Computed values

tetragonal Ag8 Rh1 (space group I4/mmm), (0 0 1)-oriented surface, 4.1 Å thick film; DFT-r2SCAN (remark: doubtful); density of states within about 0.2 eV of the Fermi level 0.526 states/eV per atom